Relaxed structures from a DFT study of interstitial F at the Al core of the 30° Shockley partial in AlP (F-43m)

They can include metastable forms and reference structures, such as a clean host or a free molecule. Learned potentials proposed many of the starting structures, and made any amorphous part.

The defect in the dipole's cell (Al288FP288, charge -1), relaxed in r2SCAN:
577
Lattice="20.7067 -18.9869 0.9243 19.6401 18.9869 -0.847 0 0 15.4947" pbc="T T T"
P 12.067 9.083 -0.365
Al 27.744 9.873 -0.301
P 16.598 5.921 -0.201
P 23.312 5.912 -0.168
Al 18.841 6.703 -0.169
Al 25.543 6.697 -0.219
P 18.815 9.073 -0.182
P 25.518 9.069 -0.226
Al 14.32 9.868 -0.248
Al 21.054 9.859 -0.178
P 14.346 12.241 -0.225
Al 16.595 13.034 -0.153
Al 23.287 13.017 -0.173
Al 23.391 3.542 -0.118
P 21.055 12.23 -0.144
P 16.658 15.405 -0.069
P 23.308 15.389 -0.1
Al 14.693 0.4 0.037
Al 21.281 0.385 0.025
Al 18.907 16.21 -0.045
P 12.531 -0.448 0.126
Al 25.949 -2.757 0.214
Al 12.555 -2.825 0.272
P 28.298 -6.703 0.368
Al 10.364 -6.09 0.444
P 30.562 -3.469 0.357
Al 30.543 -5.861 0.456
P 10.396 -3.76 0.451
P 8.099 -6.757 0.575
Al 5.882 -2.795 0.682
Al 32.833 -2.706 0.784
P 5.934 -0.41 0.816
Al 3.775 0.429 0.92
P 39.807 -0.402 1.021
Al 37.582 0.402 1.077
P 33.008 -0.351 1.157
P 4.091 2.784 1.16
Al 6.364 3.554 1.224
P 6.424 5.926 1.324
Al 33.323 3.611 1.362
P 33.355 5.978 1.489
Al 8.683 6.689 1.498
P 9.255 -0.596 1.611
P 11.03 2.714 1.607
P 31.089 2.929 1.582
P 13.215 5.918 1.646
Al 28.884 6.76 1.601
P 28.865 9.124 1.623
Al 10.944 9.903 1.551
Al 13.27 3.547 1.72
P 26.669 5.928 1.71
Al 15.463 6.706 1.724
P 15.449 9.078 1.7
Al 24.404 9.855 1.717
P 24.396 12.226 1.748
P 29.005 -0.415 1.846
P 17.794 2.759 1.823
P 24.503 2.756 1.828
Al 20.032 3.545 1.833
Al 26.725 3.552 1.764
P 19.961 5.914 1.776
Al 22.197 6.7 1.768
P 22.169 9.071 1.756
Al 17.694 9.866 1.752
P 17.709 12.238 1.785
Al 19.949 13.029 1.802
Al 24.648 0.388 1.933
P 20.002 15.402 1.884
Al 22.237 16.206 1.863
P 15.72 -0.399 2.028
P 22.422 -0.407 1.966
Al 11.359 0.383 1.98
Al 17.942 0.393 1.98
P 18.08 -16.211 2.108
Al 20.314 -15.417 2.082
P 20.327 -3.56 2.102
Al 15.851 -2.769 2.133
Al 22.563 -2.773 2.105
P 20.408 -13.045 2.173
Al 22.641 -12.254 2.177
Al 15.94 -12.239 2.225
P 22.661 -9.88 2.202
Al 18.174 -9.088 2.204
Al 24.903 -9.093 2.244
P 18.152 -6.715 2.189
P 24.895 -6.721 2.215
Al 20.386 -5.93 2.171
P 13.633 -3.57 2.233
P 27.097 -3.556 2.189
Al 29.339 -2.726 2.225
Al 31.067 0.651 2.163
P 15.943 -9.868 2.252
Al 13.675 -5.944 2.272
Al 27.14 -5.924 2.282
Al 9.226 -2.902 2.303
P 29.411 -9.909 2.38
Al 11.461 -9.091 2.393
P 11.449 -6.73 2.419
P 31.67 -6.695 2.423
Al 6.982 -5.979 2.521
Al 33.929 -5.929 2.624
P 6.998 -3.612 2.57
Al 7.245 0.395 2.624
P 33.982 -3.558 2.705
Al 36.251 -2.775 2.8
P 2.749 -0.405 2.867
Al 0.534 0.404 2.92
P 36.467 -0.411 2.995
Al 34.244 0.374 3.086
P 7.546 2.717 3.144
P 34.388 2.764 3.289
Al 32.24 6.745 3.426
Al 9.826 3.462 3.48
Al 30.035 3.687 3.543
P 9.821 5.857 3.462
P 29.988 6.038 3.538
P 12.067 9.081 3.509
Al 12.065 6.694 3.562
Al 25.554 6.711 3.649
P 25.522 9.083 3.647
Al 14.318 9.872 3.625
Al 27.75 9.883 3.571
P 14.338 12.248 3.648
P 14.404 2.753 3.696
P 27.853 2.763 3.688
Al 16.655 3.543 3.743
P 16.592 5.913 3.675
P 23.322 5.919 3.701
Al 18.835 6.701 3.706
P 18.816 9.073 3.69
Al 21.056 9.863 3.696
P 21.066 12.237 3.728
Al 16.588 13.032 3.724
Al 23.301 13.029 3.7
Al 27.969 0.376 3.818
P 21.157 2.755 3.779
Al 23.383 3.547 3.755
P 16.644 15.403 3.814
P 23.358 15.408 3.771
Al 18.89 16.205 3.832
P 19.084 -0.405 3.91
P 25.742 -0.404 3.901
Al 14.537 0.393 3.932
Al 21.303 0.387 3.891
P 21.431 -16.21 4.013
Al 23.677 -15.413 4.026
Al 19.203 -2.774 4.031
P 12.277 -0.409 4.048
Al 16.97 -15.427 4.066
P 17.045 -13.047 4.147
P 23.762 -13.041 4.115
Al 19.275 -12.255 4.11
P 19.292 -9.879 4.139
Al 21.528 -9.091 4.135
P 21.514 -6.719 4.116
Al 17.032 -5.936 4.128
Al 23.755 -5.933 4.138
P 16.978 -3.565 4.065
P 23.7 -3.563 4.063
Al 25.942 -2.763 4.095
Al 26.007 -12.254 4.177
P 26.039 -9.877 4.193
Al 14.825 -9.096 4.201
P 14.805 -6.726 4.192
P 28.301 -6.697 4.242
P 30.575 -3.458 4.227
Al 12.491 -2.776 4.154
P 12.598 -9.88 4.291
Al 28.289 -9.084 4.293
Al 10.302 -5.911 4.338
Al 30.547 -5.855 4.328
P 10.254 -3.503 4.345
P 8.091 -6.734 4.448
Al 5.958 -2.79 4.551
P 6.229 -0.414 4.641
Al 32.869 -2.742 4.65
Al 3.961 0.396 4.766
Al 31.13 0.647 4.756
P 39.75 -0.407 4.906
Al 37.532 0.399 4.971
P 4.122 2.765 5.021
P 33.202 -0.424 5.06
Al 6.383 3.542 5.079
P 6.433 5.918 5.187
Al 33.344 3.616 5.268
P 33.363 5.98 5.33
P 31.131 2.903 5.447
Al 8.687 6.689 5.365
Al 10.943 9.903 5.423
P 10.984 2.684 5.508
P 13.202 5.899 5.524
Al 28.881 6.766 5.493
P 28.864 9.127 5.495
Al 13.245 3.522 5.604
Al 26.719 3.556 5.61
P 19.962 5.914 5.647
P 26.665 5.931 5.578
Al 15.454 6.697 5.597
Al 22.198 6.699 5.637
P 15.445 9.071 5.571
P 22.167 9.069 5.629
Al 17.692 9.859 5.624
Al 24.401 9.851 5.594
P 24.39 12.221 5.627
P 17.799 2.758 5.694
P 24.497 2.758 5.694
Al 20.035 3.544 5.707
P 17.711 12.231 5.654
Al 19.951 13.027 5.672
P 20.008 15.401 5.748
Al 22.243 16.209 5.722
P 15.737 -0.407 5.838
P 22.401 -0.41 5.849
P 29.186 -0.353 5.751
Al 17.954 0.392 5.822
Al 24.619 0.388 5.818
P 18.079 -16.215 5.992
Al 20.312 -15.416 5.959
P 20.399 -13.043 6.036
Al 22.633 -12.247 6.047
Al 20.384 -5.932 6.048
P 20.324 -3.562 5.983
Al 15.851 -2.776 5.989
Al 22.559 -2.775 5.982
Al 15.947 -12.239 6.1
P 15.944 -9.868 6.131
P 22.66 -9.874 6.075
Al 18.174 -9.088 6.083
Al 24.904 -9.086 6.119
P 18.15 -6.716 6.069
P 24.903 -6.712 6.088
Al 13.678 -5.954 6.129
P 13.634 -3.581 6.064
P 27.122 -3.535 6.06
Al 29.369 -2.692 6.1
Al 11.235 0.373 6.067
Al 11.467 -9.11 6.226
P 11.453 -6.747 6.217
Al 27.15 -5.91 6.155
P 29.412 -9.91 6.251
P 31.667 -6.696 6.296
Al 6.976 -5.989 6.408
Al 9.196 -2.895 6.411
Al 33.926 -5.933 6.508
P 6.974 -3.627 6.484
P 33.973 -3.564 6.604
Al 36.24 -2.772 6.686
P 2.776 -0.399 6.67
Al 0.556 0.404 6.748
Al 7.119 0.417 6.715
P 36.433 -0.406 6.91
Al 34.211 0.422 7.03
P 7.505 2.753 7.041
P 9.206 -0.585 7.088
P 34.392 2.786 7.194
P 9.813 5.87 7.339
Al 32.24 6.764 7.272
Al 9.801 3.482 7.368
Al 30.004 3.627 7.38
P 30 5.997 7.403
Al 12.061 6.697 7.436
P 12.067 9.082 7.382
Al 27.743 9.872 7.447
P 27.813 2.782 7.547
P 16.598 5.921 7.547
Al 25.543 6.697 7.522
P 25.517 9.069 7.52
Al 14.32 9.866 7.499
P 14.346 12.239 7.521
Al 27.99 0.419 7.637
P 14.428 2.756 7.566
Al 23.389 3.543 7.632
Al 16.666 3.554 7.613
P 23.312 5.913 7.574
Al 18.841 6.703 7.579
P 18.814 9.073 7.565
Al 21.053 9.859 7.571
P 21.053 12.23 7.604
Al 16.596 13.026 7.594
Al 23.285 13.017 7.576
P 23.307 15.389 7.649
P 25.766 -0.397 7.747
P 21.157 2.753 7.656
P 16.664 15.394 7.678
Al 18.91 16.206 7.703
P 19.05 -0.403 7.79
Al 14.692 0.4 7.785
Al 21.279 0.384 7.772
P 21.446 -16.211 7.877
Al 23.689 -15.415 7.885
P 16.96 -3.559 7.94
P 23.708 -3.559 7.934
Al 19.189 -2.771 7.906
P 12.53 -0.448 7.875
Al 16.975 -15.424 7.951
P 17.064 -13.046 8.014
P 23.759 -13.043 7.978
Al 19.285 -12.253 7.982
Al 26.008 -12.265 8.043
P 19.296 -9.878 8.014
Al 21.531 -9.09 8.01
P 21.518 -6.717 7.989
Al 17.02 -5.933 8.004
Al 23.759 -5.929 8.011
Al 12.554 -2.825 8.023
Al 25.95 -2.757 7.962
P 26.038 -9.886 8.063
Al 14.815 -9.094 8.078
P 14.79 -6.718 8.069
P 28.297 -6.705 8.115
P 30.563 -3.474 8.106
P 12.578 -9.853 8.161
Al 28.287 -9.09 8.165
Al 10.363 -6.09 8.208
Al 30.543 -5.864 8.203
P 10.395 -3.76 8.205
P 8.098 -6.757 8.32
Al 5.881 -2.794 8.432
Al 32.837 -2.721 8.535
P 5.933 -0.41 8.564
Al 3.775 0.429 8.668
P 39.817 -0.407 8.768
Al 37.593 0.394 8.83
P 33.01 -0.375 8.916
P 4.089 2.784 8.906
Al 6.363 3.553 8.971
P 6.423 5.925 9.072
P 33.395 6.003 9.14
Al 33.312 3.622 9.184
Al 8.682 6.688 9.246
P 31.069 2.886 9.283
Al 28.866 6.767 9.347
Al 10.943 9.901 9.298
P 9.254 -0.595 9.363
P 11.029 2.713 9.355
P 13.214 5.917 9.394
P 26.657 5.922 9.447
P 15.448 9.077 9.448
P 28.868 9.127 9.362
Al 13.269 3.546 9.468
Al 26.739 3.546 9.516
P 19.962 5.914 9.523
Al 15.463 6.706 9.472
Al 22.2 6.699 9.514
P 22.17 9.07 9.503
Al 17.694 9.864 9.501
Al 24.405 9.852 9.466
P 17.708 12.236 9.535
P 24.396 12.224 9.496
P 28.998 -0.428 9.594
P 17.794 2.758 9.57
P 24.51 2.756 9.571
Al 20.032 3.544 9.582
Al 19.948 13.028 9.552
P 20.001 15.4 9.634
Al 22.237 16.205 9.612
P 22.421 -0.407 9.712
Al 11.359 0.383 9.729
Al 17.941 0.392 9.727
Al 24.647 0.388 9.681
Al 20.331 -15.417 9.829
P 20.327 -3.56 9.849
P 15.719 -0.402 9.775
P 18.108 -16.217 9.86
P 20.397 -13.043 9.914
Al 22.633 -12.255 9.922
P 22.659 -9.881 9.948
P 18.154 -6.713 9.936
Al 20.386 -5.929 9.918
P 27.094 -3.562 9.936
Al 15.849 -2.774 9.881
Al 22.563 -2.773 9.852
Al 31.062 0.633 9.915
Al 15.959 -12.231 9.957
P 15.948 -9.862 10.002
Al 18.173 -9.084 9.954
Al 24.901 -9.095 9.99
P 24.893 -6.723 9.962
Al 13.672 -5.955 10.023
Al 27.138 -5.928 10.029
P 13.632 -3.578 9.98
Al 29.335 -2.734 9.973
P 29.41 -9.91 10.127
Al 9.225 -2.902 10.055
Al 11.489 -9.145 10.164
P 11.457 -6.768 10.165
P 31.669 -6.698 10.17
Al 6.983 -5.982 10.27
P 6.997 -3.614 10.318
Al 33.93 -5.936 10.373
Al 7.244 0.395 10.373
P 33.986 -3.569 10.457
Al 36.259 -2.792 10.549
P 2.75 -0.405 10.616
P 36.488 -0.436 10.743
Al 0.536 0.405 10.67
Al 34.267 0.343 10.836
P 7.544 2.718 10.892
P 34.454 2.703 11.041
Al 9.825 3.462 11.227
P 9.82 5.857 11.21
Al 32.264 6.493 11.212
Al 30.083 3.699 11.303
F 32.323 4.559 11.314
P 29.914 6.059 11.293
Al 12.064 6.693 11.309
P 12.066 9.08 11.257
Al 27.755 9.877 11.317
P 14.404 2.752 11.443
P 27.872 2.761 11.431
P 16.593 5.912 11.422
P 23.322 5.916 11.448
Al 25.556 6.706 11.395
P 18.816 9.072 11.439
P 25.525 9.079 11.393
Al 14.317 9.87 11.374
Al 21.057 9.861 11.444
P 14.338 12.244 11.399
Al 23.302 13.027 11.448
P 21.16 2.754 11.526
Al 16.655 3.542 11.49
Al 23.39 3.544 11.501
Al 18.837 6.7 11.453
P 21.066 12.236 11.477
Al 16.588 13.029 11.475
P 23.357 15.407 11.52
P 25.738 -0.408 11.647
Al 21.302 0.386 11.638
Al 27.962 0.381 11.563
P 16.644 15.398 11.569
Al 18.889 16.206 11.581
P 19.083 -0.407 11.657
Al 14.537 0.39 11.679
P 21.436 -16.209 11.766
Al 16.992 -15.431 11.816
Al 23.679 -15.413 11.775
P 16.976 -3.571 11.812
P 23.699 -3.565 11.81
Al 19.2 -2.776 11.778
Al 25.94 -2.765 11.842
P 12.277 -0.412 11.795
P 17.038 -13.044 11.9
P 23.756 -13.041 11.861
Al 19.267 -12.256 11.859
Al 26.003 -12.255 11.924
P 19.294 -9.877 11.887
P 26.037 -9.878 11.94
Al 14.787 -9.128 11.949
Al 21.529 -9.091 11.882
P 14.801 -6.747 11.938
P 21.514 -6.718 11.863
Al 17.024 -5.944 11.875
Al 23.755 -5.934 11.885
Al 12.491 -2.781 11.9
P 12.602 -10.011 12.034
Al 28.287 -9.086 12.041
P 28.3 -6.701 11.989
P 30.574 -3.464 11.974
Al 10.312 -5.93 12.08
Al 30.546 -5.859 12.075
P 10.258 -3.517 12.09
P 8.095 -6.738 12.194
Al 5.957 -2.792 12.299
Al 32.87 -2.747 12.399
P 6.227 -0.415 12.39
Al 3.96 0.396 12.515
Al 31.125 0.633 12.511
P 39.75 -0.407 12.655
Al 37.532 0.402 12.721
P 33.202 -0.435 12.807
P 4.122 2.766 12.772
Al 6.383 3.542 12.828
Al 33.222 3.761 12.852
P 6.432 5.918 12.934
Al 8.686 6.689 13.112
P 33.438 6.109 13.236
Al 28.855 6.776 13.246
P 28.867 9.134 13.248
Al 10.943 9.904 13.17
P 10.984 2.683 13.254
P 31.086 2.851 13.263
Al 26.731 3.548 13.347
P 13.203 5.899 13.271
P 26.65 5.925 13.335
Al 15.455 6.696 13.344
P 15.445 9.07 13.319
Al 24.404 9.848 13.339
P 17.8 2.758 13.441
P 24.503 2.757 13.442
Al 13.245 3.521 13.351
P 19.965 5.913 13.395
Al 22.202 6.697 13.385
P 22.169 9.068 13.377
Al 17.692 9.859 13.373
P 17.711 12.231 13.405
P 24.392 12.219 13.374
Al 19.951 13.028 13.42
P 29.174 -0.369 13.495
Al 20.037 3.544 13.453
P 20.007 15.401 13.497
Al 22.242 16.21 13.47
P 15.737 -0.408 13.585
P 22.401 -0.408 13.596
Al 17.954 0.391 13.569
Al 24.619 0.389 13.563
P 18.087 -16.213 13.749
Al 20.314 -15.414 13.713
P 20.326 -3.556 13.73
Al 15.85 -2.779 13.736
Al 22.56 -2.773 13.729
P 20.394 -13.04 13.787
Al 22.629 -12.247 13.795
P 22.659 -9.874 13.822
Al 18.185 -9.069 13.829
P 18.158 -6.701 13.816
P 24.901 -6.714 13.836
Al 20.39 -5.924 13.795
P 13.634 -3.586 13.81
P 27.116 -3.543 13.807
Al 29.361 -2.7 13.844
Al 11.236 0.372 13.813
Al 15.996 -12.194 13.881
P 15.962 -9.832 13.878
Al 11.489 -9.149 13.936
Al 24.903 -9.088 13.866
Al 13.676 -5.961 13.87
Al 27.147 -5.915 13.902
P 29.412 -9.91 13.998
P 11.459 -6.774 13.958
P 31.667 -6.695 14.044
Al 6.979 -5.993 14.153
P 6.975 -3.63 14.231
Al 9.197 -2.897 14.152
Al 33.926 -5.932 14.257
P 33.971 -3.564 14.354
Al 36.233 -2.761 14.434
P 2.774 -0.398 14.419
Al 0.553 0.405 14.497
Al 7.119 0.417 14.461
P 36.416 -0.392 14.655
P 9.206 -0.586 14.83
Al 34.197 0.471 14.76
P 7.506 2.754 14.789
P 34.337 2.84 14.843
Al 9.802 3.482 15.115
P 9.813 5.871 15.085
Al 32.231 6.804 15.103
Al 29.992 3.631 15.162
P 29.998 6.003 15.151
Al 12.062 6.698 15.183
P 14.429 2.756 15.312
P 27.805 2.781 15.306
Al 27.988 0.417 15.379
P 21.158 2.753 15.403
Al 16.667 3.554 15.359
P 19.051 -0.401 15.538
P 25.765 -0.398 15.494
P 21.444 -16.21 15.631
Al 23.688 -15.414 15.637
Al 16.937 -15.42 15.687
P 23.76 -13.042 15.725
Al 19.293 -12.251 15.743
P 21.52 -6.715 15.737
P 16.961 -3.555 15.688
P 23.707 -3.559 15.682
Al 19.19 -2.769 15.654
P 17.077 -13.043 15.789
Al 26.009 -12.264 15.791
P 19.3 -9.875 15.761
P 26.039 -9.885 15.811
Al 14.816 -9.085 15.823
Al 21.533 -9.088 15.759
P 14.791 -6.711 15.817
Al 17.021 -5.928 15.751
Al 23.76 -5.929 15.759
P 12.57 -9.821 15.927
Al 28.287 -9.089 15.913
